First-principles data

r2SCAN meta-GGA gives a Ga atom (with a share of the trapped electrons; neighbours O at 1.88, 1.88 and 1.97 Å; nearest metal Zn at 2.51 Å; 1.41 Å from the defect) at an O vacancy (charge 0; the missing O was bonded to 2 Ga and 1 Zn; nearest metals Ga at 1.4 Å, Zn at 1.4 Å, Ga at 2.1 Å, Zn at 3.5 Å and Zn at 3.6 Å) in amorphous InGaZnO4 generated with a cooling rate of 3 K/ps (remark: such values missed their lab check; a learned potential made the glass) a C_Q(⁷¹Ga) of -22.6 MHz and a quadrupole asymmetry parameter η of 0.85.
LAK on r2SCAN geometries gives a Ga atom (bonded to 4 O at 1.82 to 1.83 Å) in a-Ga2O3 (defect-free, quenched sample 3) (remark: such values missed their lab check; a learned potential made the glass) a C_Q(⁷¹Ga) of -7.5 MHz.
r2SCAN meta-GGA gives a Ga atom (bonded to 6 O at 1.88 to 2.17 Å) in indium gallium oxide (amorphous, 1 In per 1 Ga) (defect-free, quenched sample 3) (remark: such values missed their lab check; a learned potential made the glass) a C_Q(⁷¹Ga) of 23.3 MHz and a quadrupole asymmetry parameter η of 0.42.
HSE06 on r2SCAN geometries predicts that a Ga atom (bonded to 5 O; 3.97 Å from the defect) at an O vacancy (charge +2; the missing O was bonded to 2 In and 1 Zn; nearest metals In at 2.2 Å, In at 2.5 Å, Zn at 2.7 Å, Ga at 3.4 Å and Ga at 3.5 Å) in amorphous indium gallium zinc oxide with an atomic ratio of In:Ga:Zn = 1:3:2 (remark: such values missed their lab check; a learned potential made the glass; includes a lasting rearrangement of the glass) has a C_Q(⁷¹Ga) of -12.4 MHz.